When Pt$_6$SiGe$_2$ (space group No. 174) is calculated with SevenNet-0 (machine-learned potential) (remark: doubtful: the cell and its end members may not have kept one structure), the energy of mixing ΔE$_{mix}$ (reference states: Pt$_2$Ge and Pt$_2$Si, both in space group P$\bar{6}$2m) is 4.221 meV per atom.